Crystal, Space group, Case, Method, Remark, Result
(100) Nb3TaN4 surface, No. 44, thickness t = 4.4 Å, r²SCAN, doubtful: it includes the strain energy of another functional's geometry, surface energy γ 2.78 J m-2
Al2SeS, No. 164, "2D form, 3 layers thick", PBE+D3(BJ), -, cleavage energy 0.29 J m-2